[rSCAN] Cu2SnP2 [I-42d] (remark: doubtful: it includes the strain energy of another functional's geometry): formation energy per atom = 0.03 eV/atom
[rVV10] GeH4 [I-43m], at 1 GPa (remark: doubtful: two programs disagree under rVV10): average electron effective mass = 0.84 m0
[vdW-DF-cx] Mo2RhCo [P4/mmm]: formation energy per atom = -0.09 eV/atom
[r²SCAN] Pb4CaO5 [I4/m]: formation energy per atom = -1.59 eV/atom
[SevenNet-l3i5+D3(BJ) (machine-learned potential)] tetragonal Pb₂Zn₃S₄Se [I4̄m2, no. 119]: atomic volume = 25.3 Å3/atom
[PBEsol] cubic copper lead tungsten telluride Cu₆PbWTe₈ [F4̄3m, no. 216]: formation energy per atom = -0.04 eV/atom
[HSE06] orthorhombic lithium bismuth antimonide Li₉BiSb₂ [Immm, no. 71], (001) in-plane biaxial strain of +0.75% (remark: doubtful): average electron effective mass = 0.34 m0
[PBEsol] triclinic Al₄NP₂Sb [P1, no. 1]: atomic volume = 20.0 Å3/atom